First-principles data

- GePb5S3Se3 (P4/mmm), same cell size and shape as Pb5SnSe3S3: DFT-PBEsol shear modulus (Hill average) 29.81 GPa, Young's modulus (Hill average) 74.87 GPa, elastic constant C11 92.35 GPa, elastic constant C12 51.57 GPa, elastic constant C13 12.14 GPa, elastic constant C33 124.1 GPa
- BiNa2Rb (Pmmn): SG4 bulk modulus 11 GPa
- C6H4ClN3 (P-1), at 1.5 GPa: HSE06+D3(BJ) calculated band gap 3.66 eV
- Pd3Sn (Fm-3m), on the lattice of Li3Sn: PBEsol+DMFT largest lasting moment of a d shell in the paramagnet 0.014 μB, largest instantaneous moment of a d shell 0.676 μB, mass enhancement of the quasiparticles 1.035
- C13H16Ru (P-1), at 8 GPa: rVV10 lowest optical phonon at the zone centre (negative if imaginary) 70.79 cm⁻¹
- SeTe4Zn5 (Cm): evGW0@r2SCAN calculated smallest direct gap 2.446 eV
- Hg2Zn3S2Se3 (Imm2): DFT-r2SCAN mean electron mass 0.08 m_e
- HfTiZr4Si4 (P4/m), +1% biaxial strain in the (001) plane: DFT-PBEsol calculated band gap 0.00 eV
- Ag2AlBa4Zn (C2): DFT-PBEsol energy of formation -0.18 eV/atom
- KCuIn2Se4 (I-42m): HSEsol calculated band gap 0.68 eV
- Ge3Si13 (R3m): DFT-PBEsol volume 20.5 Å³/atom
- AlLi2O4Sc (R-3m): DFT-r2SCAN calculated smallest direct gap 3.988 eV
- C14H24CoN2O15As4 (C2/c), on the lattice of C14H24CoN2O15P4: PBEsol+SOC (remark: doubtful: the run may have ended in a false, metastable or unconverged electronic or spin state) net moment 0.02 μB/atom
- Al5GaGe4Rh2Y6 (Amm2): DFT-PBEsol energy of formation -0.92 eV/atom
- C8H12S4 (P-1), external pressure of 1.5 GPa: HSE06+D3 calculated smallest direct gap 2.617 eV
- Al3B3N4As2 (P3m1): LAK (remark: doubtful: the average over energy may be far from the value at the Fermi level itself, and can even change the other way) density of states within about 0.4 eV of the Fermi level 0.092 states/eV per atom
- Sc4PtNi2Al (R-3m), -1.5% biaxial strain in the (0001) plane, other dimensions held: DFT-r2SCAN mean distance to the nearest neighbour 2.718 Å, shortest distance from Sc to its first shell of neighbours 2.666 Å, longest distance from Sc to its first shell of neighbours 3.188 Å
- Mg3La4Ge (P4/mmm), +1% biaxial strain in the (110) plane: DFT-PBEsol volume 29.1 Å³/atom
- Co2Mn8PdPt (C2/m): DFT-HSE06 (remark: doubtful: the cell isn't fully relaxed) energy of formation -0.19 eV/atom
- Al3O2SSc9 (P-3m1): DFT (LDA) (remark: doubtful: it includes the strain energy of another functional's geometry) energy of formation -1.42 eV/atom
- Ba3CoLa6Ni2 (P-31m): DFT-r2SCAN density 5.198 g/cm³, mean distance to the nearest neighbour 3.136 Å, lattice constant a 7.252 Å, lattice constant c 9.972 Å, mean distance from the Ni site to its 6 nearest neighbours 2.843 Å
- AuCu2Mg (I-4m2): BEEF-vdW volume 15.4 Å³/atom
- B6Y (Pm-3m), uniaxial strain ε = +2% along [111]: AM05 density of states within about 0.2 eV of the Fermi level 0.121 states/eV per atom
- NiOS2Sr (Cmcm): rMS-RPBEl density of states within about 0.2 eV of the Fermi level 0.447 states/eV per atom
- AgCu7 (Fm-3m): LAK density of states within about 0.2 eV of the Fermi level 0.299 states/eV per atom
- S4Zr5 (I4/m): DFT (LDA) density of states within about 0.2 eV of the Fermi level 0.736 states/eV per atom
- C7H5NS5 (P-1), uniaxial strain ε = -0.5% along [100]: rVV10 volume 13.7 Å³/atom
- AuZn5 (Amm2): DFT-PBEsol density of states within about 0.2 eV of the Fermi level 0.185 states/eV per atom, energy relative to the Cmmm structure -15.27 meV/atom
- C14H4Te12 (P2_1): rev-vdW-DF2 (remark: doubtful: it includes the strain energy of another functional's geometry) energy of formation 0.69 eV/atom
- AlCu4GaMnZn (P4/mmm): DFT-PBEsol calculated band gap 0.00 eV
- AgCl6FrKLa (F-43m): RS-DDH calculated band gap 6.15 eV
- HfSnTe4 (Cmc2_1): r2SCAN+rVV10 volume 31.8 Å³/atom